Formula & Symmetry & Case & Functional & Remark & Result \\
\hline
4H-SiC & - & (11$\bar{2}$0) slab, top layer SiC, then SiC & r2SCAN & - & outward shift δz of outer Si atoms with respect to mid-slab -0.23 angstrom; outward shift δz of outer C atoms with respect to mid-slab -0.02 angstrom \\
Zr$_{2}$Te & C2/m, #12 & (1 0 0) slab, top layer Te, then Zr & r2SCAN+rVV10 & - & outward shift δz of outer Te atoms with respect to mid-slab 0.03 angstrom \\
Cu$_{5}$O$_{4}$(PO$_{4}$)$_{2}$ & P$\bar{1}$, #2 & (1 0 0) slab, top layer O (out of 3 O), then O, half a layer of P, 2 O (out of 3 O) and O & r2SCAN & - & outward shift δz of outer O atoms with respect to mid-slab 0.46 angstrom \\
Ni$_{5}$O$_{4}$(AsO$_{4}$)$_{2}$ & C2/m, #12 & (1 1 0) slab, top layer O, then O & r2SCAN & - & outward shift δz of outer O atoms with respect to mid-slab -0.21 angstrom \\
MgAg$_{2}$Zn & Fm$\bar{3}$m, #225 & (1 0 0) slab, top layer half a layer of Ag, then MgZn & r2SCAN & - & outward shift δz of outer Ag atoms with respect to mid-slab -0.23 angstrom \\
Zr$_{5}$Ga & Cmmm, #65 & (0 1 0) slab, top layer 2 Zr, then ZrGa & r2SCAN & - & outward shift δz of outer Zr atoms with respect to mid-slab -0.10 angstrom \\
Al$_{10}$Ge$_{2}$O$_{19}$ & Cmc2$_{1}$, #36 & (1 1 0) slab, top layer AlO$_{2}$, then AlO, AlO$_{2}$ and AlO$_{2}$ & r2SCAN & - & outward shift δz of outer Al atoms with respect to mid-slab -0.07 angstrom \\
Ba$_{2}$ZnSbP & P2$_{1}$/m, #11 & (1 0 0) slab, top layer P, then Ba & r2SCAN+rVV10 & - & outward shift δz of outer P atoms with respect to mid-slab 0.15 angstrom \\
Y$_{3}$CoO$_{6}$ & Cmc2$_{1}$, #36 & (1 1 0) slab, top layer O, then Y & r2SCAN+U & - & outward shift δz of outer O atoms with respect to mid-slab -0.18 angstrom \\
HfRh$_{4}$Al$_{3}$ & R$\bar{3}$m, #166 & (11$\bar{2}$0) slab, top layer HfRh$_{4}$Al$_{3}$, then HfRh$_{4}$Al$_{3}$ & r2SCAN & - & outward shift δz of outer Hf atoms with respect to mid-slab 0.12 angstrom \\
CuCo(PO$_{4}$)$_{2}$ & P2$_{1}$/m, #11 & (0 0 1) slab, top layer O, then P & r2SCAN & The electron affinity lies outside the usual range, so it may be wrong & outward shift δz of outer O atoms with respect to mid-slab 0.08 angstrom \\
BS2 & P21/c & (10-1) surface, ending in S (out of BS) over 2 S, B (out of BS), S, B, B, S and BS & r2SCAN+rVV10 & - & outward shift δz of outer S atoms with respect to mid-slab 0.04 angstrom \\
Ba$_{2}$As & I4/mmm, #139 & (0 0 1) slab, top layer Ba, then As & r2SCAN+rVV10 & - & outward shift δz of outer Ba atoms with respect to mid-slab 0.00 angstrom \\
CuSiAsS & R3m & (11-20) surface, ending in CuSiAsS over CuSiAsS & r2SCAN & - & outward shift δz of outer S atoms with respect to mid-slab 0.34 angstrom; outward shift δz of outer Si atoms with respect to mid-slab -0.56 angstrom; outward shift δz of outer Cu atoms with respect to mid-slab -0.53 angstrom; outward shift δz of outer As atoms with respect to mid-slab 0.15 angstrom \\
B19 MoRh & Pmma, #51 & (1 0 0) slab, top layer MoRh, then MoRh & r2SCAN & - & outward shift δz of outer Mo atoms with respect to mid-slab -0.14 angstrom; outward shift δz of outer Rh atoms with respect to mid-slab -0.01 angstrom \\
LaScGa2Al2 & P-3m1 & (10-11) surface, ending in half a plane of Sc over Ga & r2SCAN & - & outward shift δz of outer Sc atoms with respect to mid-slab -0.11 angstrom \\